Crystal & Symmetry & Case & Functional & Remark & Result \\
\hline
4H-carborundum & P63mc & (P_{Si} + Sc_{Si}) complex, 4H polytype, charge +1, spin 1/2, on the quasi-cubic site of Si and the quasi-cubic site of Si, about C1 symmetry, nucleus: Si with 4 C at 1.86 to 1.90 Å, 1.88 Å from the atom with the most spin & DFT-HSE06 & the isotropic part lacks core polarization & principal ²⁹Si hyperfine value (smallest in size) 25.9 MHz; principal ²⁹Si hyperfine value (middle in size) 26.9 MHz; principal ²⁹Si hyperfine value (largest in size) 27.8 MHz \\
amorphous Ga-Zn oxide (Ga:Zn = 5:1) & - & Zn atom (bonded to 4 O and 1 H; to 5 O without the defect; 2.02 Å from the defect) at interstitial H (charge -1; as H on metal; nearest metals Ga at 1.5 Å, Zn at 2.0 Å, Ga at 3.0 Å, Ga at 3.3 Å and Ga at 3.3 Å) & DFT-r2SCAN & such values missed their lab check; a learned potential made the glass; usually not the lowest form at this charge; includes a lasting rearrangement of the glass & quadrupole coupling C_Q of ⁶⁷Zn -18.5 MHz; field-gradient asymmetry η 0.61 \\